According to HSE06, ordered Sc₀.₅Al₀.₂₅In₀.₂₅N (Cmmm, orthorhombic) (remark: doubtful: it includes the strain energy of another functional's geometry) has a ΔE_mix vs. Cmmm Sc₃InN₄ and Cmmm Al₃InN₄ of 47.84 meV atom⁻¹.